Computed values

compound & space group & system & functional & result \\
\hline
GeTe₄Ti & Cmc2₁, #36 & 2D sheet, 1 monolayer & rVV10 & VBM depth below vacuum 4.74 eV \\
Al2B2P3Sb & R3m & (11-20) surface, 3.7 Å film & DFT (r2SCAN) & ⟨dNN⟩ 2.083 Å; slab thickness between the outermost nuclei 2.369 Å; minimum interatomic distance 1.863 Å \\